DFT results

[PBEsol on r2SCAN geometries] TaN(001)/a-Al₂O₃/TaN(001) stack, model's only Ta atom bonded to five N and one Al in the electrode in a stack (remark: atoms' shifts narrowly missed their lab check; one small model of the interface; the stack has a lower, rebuilt form): initial-state ΔEB(Ta 4f) relative to the mean EB inside the electrode = -0.29 eV